Within DFT-PBEsol, monoclinic K₃O₄Pd₂Rb in Cm, monoclinic is found to have a calculated energy band gap of 1.39 eV.

cubic Mg₂Si (+1.5% shear, axes [001] and [110]) was studied in DFT-PBEsol (remark: doubtful: the gap is so narrow that the bands may be crossed or inverted), where its calculated energy band gap equals 0.06 eV. As measured, unstrained Mg2Si (antifluorite, Fm-3m) has a band gap of 0.77 eV (0 K, indirect).

hexagonal Al₄Ge₂Sc₃ in P6̄2m, hexagonal (at the lattice parameters of Y₃Al₄Ge₂) was studied in DFT-PBEsol, where its calculated energy band gap equals 0.00 eV.

Within HSE12s, MnFeSi8 in Cmmm (remark: doubtful: the cell isn't fully relaxed) is found to have a calculated energy band gap of 0.00 eV.

cubic AlO₄Ta in F4̄3m, cubic (at the lattice parameters of AlVO₄) was studied in LC-ωPBE, where its calculated energy band gap equals 11.91 eV.

Ir2CoCuAl4 in C222 was studied in DFT-HSE06, where its calculated energy band gap equals 0.00 eV.

Within HSE06+D3(BJ), triclinic BF₄H₃O in P1̄, triclinic (P = 6 GPa) is found to have a calculated energy band gap of 10.91 eV.

rhombohedral HfS₂ in R3̄m, rhombohedral was studied in SG4, where its calculated energy band gap equals 1.00 eV. In experiments on HfS2 (P-3m1), the band gap is 1.96 eV.

Within DFT-HSE06, tetragonal Pb₄S₂SeTe in P4mm, tetragonal is found to have a calculated energy band gap of 0.77 eV.

Within HISS, rhombohedral ordered Sn₀.₄Ge₀.₆ in R3̄m, rhombohedral is found to have a calculated energy band gap of 0.00 eV.

Within DFT-r2SCAN, rock-salt ZrN in Fm-3m (-1.6% biaxial strain in the (111) plane) is found to have a calculated energy band gap of 0.00 eV. Experimentally, unstrained ZrN (NaCl type, Fm-3m) has a band gap of 0 eV (a metal, no gap).

Within DFT-HSE06, orthorhombic Cu₂S₃Sn in Imm2, orthorhombic (P = 3 GPa) (remark: doubtful) is found to have a calculated energy band gap of 0.67 eV.